MACE-MPA-0+D3(BJ) (machine-learned potential) gives Al$_2$GeN$_4$Zn (Pm) a volume of 11.2 Å³ per atom.
B1WC gives CO$_2$ (Pbcn) (external pressure of 4 GPa) a calculated minimum direct energy gap of 8.374 eV.
vdW-DF-C09 gives Pd$_2$Se$_3$ (R$\bar{3}$m) an electronic density of states near the Fermi level (within about 0.2 eV) of 0.346 states/eV per atom.
HSE06 gives InAl3BSb5 (R3m) an electronic density of states near the Fermi level (within about 0.2 eV) of 0.020 states/eV per atom.
HISS predicts that Ag$_2$CuRu$_2$ (I4/mmm) has a calculated E$_{gap}$ of 0.00 eV.
r2SCAN predicts that SrPtCuZn (R3m) has an incompressibility of 65 GPa.
HSE06 predicts that Al5As3Se3 (Pmm2) (at 2 GPa) has a calculated minimum direct energy gap of 2.015 eV and a directional harmonic mean hole mass ⟨1/m$_h$*⟩⁻¹ of 0.885 mₑ.
r2SCAN predicts that MgY2GaO (P4/mmm) has a crystal density of 5.028 g cm⁻³, an average nearest-neighbor distance ⟨d$_{NN}$⟩ of 2.426 Å, a unit-cell edge length a of 4.759 Å, a cell parameter along the c axis of 4.197 Å and a mean distance d$_{avg}$ of the 2 nearest atoms from the Mg site of 2.098 Å.
OFR2 predicts that InSbSSe2 (P3m1) (+1% uniaxial strain along [11-20]) has a strong-absorption onset (α = 10 μm⁻¹) of 1.626 eV, a reflectance (589 nm) of 45.74 %, a refractive index n (λ = 589 nm) of 3.972, a 589 nm extinction coefficient of 2.136, a refractive index n (λ = 193 nm) of 1.297 and a 193 nm extinction coefficient of 1.599.
r2SCAN gives CdSeTeZn (P4/mmm) a volume of 23.5 Å³ per atom.
HSE06 gives Ag$_2$CoSc$_3$ (Cmmm) (+2.4% biaxial strain parallel to (001)) a calculated E$_{gap}$ of 0.00 eV.
HSE06 predicts that Al$_5$CoNi$_4$ (P4/mmm) (remark: without LO-TO splitting) has a highest Γ-point phonon frequency of 399 cm^-1.
PBEsol gives Li$_2$Pt$_3$Ti (Cmmm) a lowest zone-centre optic mode frequency (negative when imaginary) of 82.80 cm^-1.
PET-OMat-S (machine-learned potential) predicts that AlGa$_2$N$_3$Ti$_6$ (C2/c) has a shear sound speed (polycrystalline) of 3.970 km s⁻¹ and a Debye temperature from elastic wave velocities of 554.6 K.
HSE06 gives Al$_2$CdO$_4$ (Imma) (+3% biaxial strain parallel to (001)) a unit-cell edge length a of 5.969 Å, a unit-cell edge length b of 6.217 Å, a cell parameter along the c axis of 8.200 Å, a crystal density of 5.029 g cm⁻³, an average nearest-neighbor distance ⟨d$_{NN}$⟩ of 1.887 Å and a smallest first-neighbour distance of aluminum of 1.799 Å.
r2SCAN predicts that ZnNi5 (R32) has a volume of 10.9 Å³ per atom.